formula  symmetry  functional  remark  result
BiCd4O(BO3)3  Cm  r2SCAN  signs depend on the cell's orientation  second-harmonic generation coefficient d12 2.72 pm/V; second-harmonic generation coefficient d11 -2.66 pm/V; second-harmonic generation coefficient d31 -2.42 pm/V; second-harmonic generation coefficient d32 2.13 pm/V; second-harmonic generation coefficient d33 -0.17 pm/V; second-harmonic generation coefficient d13 -0.13 pm/V
GaO6PtTa  P42nm  r2SCAN  signs depend on the cell's orientation  second-harmonic generation coefficient d31 -6.91 pm/V; second-harmonic generation coefficient d33 -0.39 pm/V
Al2SSe2  Imm2  r2SCAN  signs depend on the cell's orientation  second-harmonic generation coefficient d32 10.1 pm/V; second-harmonic generation coefficient d31 -8.39 pm/V; second-harmonic generation coefficient d33 -3.19 pm/V
stillwellite-type LBGO  P31  r2SCAN  signs depend on the cell's orientation  second-harmonic generation coefficient d11 0.94 pm/V; second-harmonic generation coefficient d33 -0.92 pm/V; second-harmonic generation coefficient d31 0.55 pm/V; second-harmonic generation coefficient d22 0.49 pm/V
AgGaTe4Zn2  I-42m  r2SCAN  signs depend on the cell's orientation  second-harmonic generation coefficient d14 -96.3 pm/V
AgCr2O8Sc  I-4m2  r2SCAN  signs depend on the cell's orientation  second-harmonic generation coefficient d31 -66.1 pm/V
C4H12AgNS5  Cc  r2SCAN  signs depend on the cell's orientation  second-harmonic generation coefficient d33 9.94 pm/V; second-harmonic generation coefficient d13 -8.05 pm/V; second-harmonic generation coefficient d11 -3.88 pm/V; second-harmonic generation coefficient d31 3.79 pm/V; second-harmonic generation coefficient d12 -2.21 pm/V; second-harmonic generation coefficient d32 -1.66 pm/V
Cu2S2SiTe2Zn  C2  r2SCAN  signs depend on the cell's orientation  second-harmonic generation coefficient d23 -33.9 pm/V; second-harmonic generation coefficient d14 -33.4 pm/V; second-harmonic generation coefficient d22 -18.7 pm/V; second-harmonic generation coefficient d16 8.16 pm/V
NaGaCl4  P212121  r2SCAN  signs depend on the cell's orientation  second-harmonic generation coefficient d14 0.17 pm/V
germanium(IV) oxide  Ama2  r2SCAN  signs depend on the cell's orientation  second-harmonic generation coefficient d31 -1.96 pm/V; second-harmonic generation coefficient d32 1.76 pm/V; second-harmonic generation coefficient d33 0.17 pm/V
Bi4Si3O12  I-43d  r2SCAN  signs depend on the cell's orientation  second-harmonic generation coefficient d14 1.31 pm/V
Bi4GeS7  Cm  r2SCAN  signs depend on the cell's orientation  second-harmonic generation coefficient d13 -49.0 pm/V; second-harmonic generation coefficient d32 33.5 pm/V; second-harmonic generation coefficient d33 31.4 pm/V; second-harmonic generation coefficient d12 -26.1 pm/V; second-harmonic generation coefficient d31 18.1 pm/V; second-harmonic generation coefficient d11 2.37 pm/V
NbPtGa  F-43m  r2SCAN  signs depend on the cell's orientation  second-harmonic generation coefficient d14 317 pm/V
B3Cd5FO9  Cm  r2SCAN  signs depend on the cell's orientation  second-harmonic generation coefficient d12 2.20 pm/V; second-harmonic generation coefficient d11 -1.78 pm/V; second-harmonic generation coefficient d32 1.65 pm/V; second-harmonic generation coefficient d31 -1.26 pm/V; second-harmonic generation coefficient d13 -0.88 pm/V; second-harmonic generation coefficient d33 0.07 pm/V
ordered MgTe0.5S0.5  I-42d  r2SCAN  signs depend on the cell's orientation  second-harmonic generation coefficient d14 -4.06 pm/V
P2Se6SmTl  P21  r2SCAN  signs depend on the cell's orientation  second-harmonic generation coefficient d22 38.0 pm/V; second-harmonic generation coefficient d23 8.56 pm/V; second-harmonic generation coefficient d16 4.01 pm/V; second-harmonic generation coefficient d14 -2.12 pm/V
Cu3P11  Cm  r2SCAN  signs depend on the cell's orientation  second-harmonic generation coefficient d12 -48.8 pm/V; second-harmonic generation coefficient d32 32.9 pm/V; second-harmonic generation coefficient d33 27.8 pm/V; second-harmonic generation coefficient d11 23.3 pm/V; second-harmonic generation coefficient d13 -10.3 pm/V; second-harmonic generation coefficient d31 2.86 pm/V
CaLa2Se4  I-42d  r2SCAN  signs depend on the cell's orientation  second-harmonic generation coefficient d14 7.38 pm/V
InTaO4  Pnc2  r2SCAN  signs depend on the cell's orientation  second-harmonic generation coefficient d33 -2.33 pm/V; second-harmonic generation coefficient d32 -1.84 pm/V; second-harmonic generation coefficient d31 -1.61 pm/V
Au2In2SSe3  C2  r2SCAN  signs depend on the cell's orientation  second-harmonic generation coefficient d16 44.9 pm/V; second-harmonic generation coefficient d14 -28.9 pm/V; second-harmonic generation coefficient d23 -25.4 pm/V; second-harmonic generation coefficient d22 16.9 pm/V
AgAuAl2O4  P-6m2  r2SCAN  signs depend on the cell's orientation  second-harmonic generation coefficient d22 2.20 pm/V
Ga2GeSe  I-42d  r2SCAN  signs depend on the cell's orientation  second-harmonic generation coefficient d14 -169 pm/V
LuY7O12  I212121  r2SCAN  signs depend on the cell's orientation  second-harmonic generation coefficient d14 0.14 pm/V
gallium(III) arsenate  C2221  r2SCAN  signs depend on the cell's orientation  second-harmonic generation coefficient d14 -0.30 pm/V
ordered Ge0.1875Si0.8125  P1  r2SCAN  signs depend on the cell's orientation  second-harmonic generation coefficient d32 -0.07 pm/V; second-harmonic generation coefficient d12 0.06 pm/V; second-harmonic generation coefficient d13 -0.02 pm/V; second-harmonic generation coefficient d11 -0.02 pm/V
CaGeO6Se  P312  r2SCAN  signs depend on the cell's orientation  second-harmonic generation coefficient d22 -1.26 pm/V
dicalcium magnesium disilicate  P-421m  r2SCAN  signs depend on the cell's orientation  second-harmonic generation coefficient d14 0.07 pm/V
Ag2S4SiSr  I222  r2SCAN  signs depend on the cell's orientation  second-harmonic generation coefficient d14 2.81 pm/V
ordered Zr0.5Ti0.5S3  Pm  r2SCAN  signs depend on the cell's orientation  second-harmonic generation coefficient d32 19.7 pm/V; second-harmonic generation coefficient d33 -17.4 pm/V; second-harmonic generation coefficient d31 13.7 pm/V; second-harmonic generation coefficient d11 -3.29 pm/V; second-harmonic generation coefficient d12 -1.13 pm/V; second-harmonic generation coefficient d13 0.14 pm/V
BaCa3N12O6Si10  P1  r2SCAN  signs depend on the cell's orientation  second-harmonic generation coefficient d12 -0.38 pm/V; second-harmonic generation coefficient d23 -0.11 pm/V; second-harmonic generation coefficient d16 0.11 pm/V; second-harmonic generation coefficient d22 -0.03 pm/V
Ca4ZnO5  I4  r2SCAN  signs depend on the cell's orientation  second-harmonic generation coefficient d33 3.37 pm/V; second-harmonic generation coefficient d31 -0.21 pm/V
yttrium polyphosphate  Cc  r2SCAN  signs depend on the cell's orientation  second-harmonic generation coefficient d32 0.68 pm/V; second-harmonic generation coefficient d11 0.36 pm/V; second-harmonic generation coefficient d33 -0.26 pm/V; second-harmonic generation coefficient d13 -0.14 pm/V; second-harmonic generation coefficient d31 -0.12 pm/V; second-harmonic generation coefficient d12 -0.04 pm/V